{"compound": "YbIrSb", "space_group": "Pnma", "method": "r2SCAN", "calculated density [g/cm^3]": 12.8}
{"compound": "Sr2PdRhO6", "space_group": "C2/m", "method": "r2SCAN", "ρ × λ (worst axis) [×10⁻¹⁶ Ω m²]": 576, "spin polarization P of the electric current [%]": -100}